With LAK on r2SCAN geometries, we obtain for a Zn atom (bonded to 4 O; 3.22 Å from the defect) at interstitial H (charge -1; as H on metal; nearest metals Zn at 1.7 Å, In at 2.0 Å, Zn at 2.7 Å, In at 2.8 Å and Zn at 2.9 Å) in amorphous indium-zinc oxide (1:2 In:Zn) (remark: such values missed their lab check; a learned potential made the glass; usually not the lowest form at this charge; includes a lasting rearrangement of the glass) a nuclear quadrupole coupling constant C_Q of ⁶⁷Zn of 20.7 MHz.

Calculations on a Zn atom (bonded to 4 O; 3.72 Å from the defect) at an O vacancy holding two H (charge +2; as one H on metal and a hydroxyl; the missing O was bonded to 3 In and 1 Zn; nearest metals In at 2.0 Å, Zn at 2.3 Å, In at 2.4 Å, In at 2.8 Å and Zn at 2.8 Å) in amorphous In-Ga-Zn-O (In:Ga:Zn = 2:1:3) with r2SCAN meta-GGA (remark: such values missed their lab check; a learned potential made the glass) yield a nuclear quadrupole coupling constant C_Q of ⁶⁷Zn of 43.3 MHz and a ηQ of 0.07.

Calculations on a Zn atom (bonded to 4 O; 3.38 Å from the defect) at an O vacancy (charge +2; the missing O was bonded to 2 Ga and 1 Zn; nearest metals Zn at 2.1 Å, Ga at 2.4 Å, Ga at 2.6 Å, Ga at 2.9 Å and Ga at 3.2 Å) in amorphous gallium-zinc oxide (5:1 Ga:Zn) with HSE06 on r2SCAN geometries (remark: such values missed their lab check; a learned potential made the glass) yield a nuclear quadrupole coupling constant C_Q of ⁶⁷Zn of 43.3 MHz.

Calculations on a Zn atom (bonded to 5 O at 1.96 to 2.15 Å) in amorphous indium-zinc oxide (1:1 In:Zn) (defect-free, quenched sample 5) with r2SCAN meta-GGA (remark: such values missed their lab check; a learned potential made the glass) yield a nuclear quadrupole coupling constant C_Q of ⁶⁷Zn of 14.4 MHz and a ηQ of 0.52.